compound; symmetry; case; theory; theoretical electronic band gap [eV]; expt.
Ca4NiS6; R-3c, no. 167; -; HSE06; 1.08; -
CaTl3; Pm-3m, no. 221; -; rMS-RPBEl; 0.00; band gap = 0 eV (a metal, no gap)
Sr2NF; -; (001) film, about 13 Å thick; PBEsol; 1.04; -
MgV4GaC2(11-20) surface; P-6m2, no. 187; 7.3-Å-thick slab; HSEsol; 0.00; -
Cu2Ge; P4/nmm, no. 129; -; PBEsol; 0.00; -
TaNb2Mo3(100) surface; Pmma, no. 51; 9.1-Å-thick slab; r2SCAN+SOC; 0.00; -
Cs2GeBr3Cl2I; Cm, no. 8; -; rSCAN; 0.89; -
ScCoFeGe2; I-4m2, no. 119; -; PBEsol; 0.00; -
SrCaHf2Sb4; P2/m, no. 10; -; SCAN+rVV10; 0.00; -
Ca2Ir2GaAl(001) surface; C2/c, no. 15; 8.3-Å-thick slab; HSE06; 0.00; -
Ti2Ta4Nb; P-1, no. 2; -; HSE06; 0.00; -
MgLuAlO4(11-20) surface; R3m, no. 160; 5.0-Å-thick slab; r2SCAN; 3.61; -
CaTlTeI; R3m, no. 160; -; HISS; 2.74; -
Ga3NAsSb(010) surface; Cm, no. 8; 3.8-Å-thick slab; HSE06; 2.38; -
CdZn4SeTe4(100) surface; Imm2, no. 44; 8.6-Å-thick slab; HSEsol; 2.49; -
Cs2LiFeCl6; -; (110) film, about 14 Å thick, with I for the outermost Cl; LDA; 0.00; -